a mean-field microkinetic model on r2SCAN+rVV10//rev-vdW-DF2 (worse than guessing on published processes) gives ABC-type thermal Ir ALD on Ir(211) (A = Ir(hfac)(CO)₂, B = O₃, C = H₂) (doses: 10 Pa for 2 s then 100 Pa for 10 s then 100 Pa for 10 s, with 5 s purges, hfac: hexafluoroacetylacetonate) (remark: this model missed its lab check; every site acts as a step edge in the model; the precursor already loosens a ligand as it lands; the model has no sink for the precursor's carbon, so any that stays limits growth; no growth of Ir; that may be false, as this functional puts deposition too far uphill) a net growth per cycle (GPC) of Ir at 100 °C of 0.00 atoms/nm².